Within r2SCAN+rVV10, a ferroelectric Pca2_1 Hf0.5Zr0.5O2(001) film sandwiched between Ta(110) electrodes under short-circuit conditions (8 cation planes thick, ordered alloy, bcc Ta strained to fit the film, abrupt single-domain model, polarization counted from cubic fluorite, polarized from bottom to top, with one O moved from the film's outermost layer into the electrode at the top interface, one per 79 Å², neutral cell) (remark: not checked against measurements) is found to have a Bader electron transfer from the defect to the bottom electrode atoms of -0.04, a Bader electron transfer ΔN (defect → top-electrode atoms) of -0.63, a moved-O Bader charge of -1.39 e and a moved O depth into the electrode from its first metal plane of 1.14 Å.